Simulation summary

FeMnLa₂O₆ (space group R-3) by rSCAN (remark: not the ground state) => density of states within about 0.2 eV of the Fermi level 0.212 states/eV per atom, spin polarisation near the Fermi level -100 %, largest spin moment on one atom 3.790 μB
PtNi5 (space group P2/m) by optB88-vdW => net moment 0.6 μB per atom